compound & method & remark & reaction energy (each species adsorbed separately) [eV] \\
\hline
the reaction N2H4* → NH2NH* + H* on Ru(10-11) & r2SCAN+rVV10//rev-vdW-DF2 & not checked against measurements & -1.00 \\
H-transfer step from adsorbed CH$_2$ to the Mo(321) surface, CH$_2$* → CH* + H* & r2SCAN+rVV10//rev-vdW-DF2 & not checked against measurements & -0.70 \\